Computed values

r2SCAN+rVV10 gives ScInTeSe (R3m) a formation energy of -1.16 eV per atom.
r2SCAN+rVV10 predicts that K3Ce2VS6 (C2/m) has a mean Bader charge (K) of 0.80 e, a mean Bader charge (Ce) of 1.93 e, a mean Bader charge (V) of 1.41 e and a mean Bader charge (S) of -1.28 e.
r2SCAN meta-GGA predicts that SmPS (Pnma) has a mean Bader charge (Sm) of 1.86 e, a mean Bader charge (P) of -0.56 e and a mean Bader charge (S) of -1.30 e.
r2SCAN+U gives K₂ScCrO₄ (P2/m) an electron mass (at 14° from the normal to the bc plane) of 1.8 m_e, an electron mass (along b) of 2.2 m_e and an electron mass (at 14° from c) of 3.0 m_e.
r2SCAN+U predicts that NaInNpCl₆ (P3̄1c) has a magnetic moment of 0.33 μB per atom.
r2SCAN+U gives CeHf₂MoO₈ (Cmmm) a formation energy of -3.29 eV per atom.
r2SCAN+rVV10 predicts that the 193Ir Mössbauer spectrum of Sr2IrCu (R3m) has an isomer shift against Ir metal (Ir) of 1.74 mm/s.
r2SCAN shifted to the HSE06 gap gives BaCaGeO₄ (P2₁/m) a refractive index at 589 nm (along b) of 1.76, a refractive index at 589 nm (at 28° from a) of 1.79 and a refractive index at 589 nm (at 10° from c) of 1.82.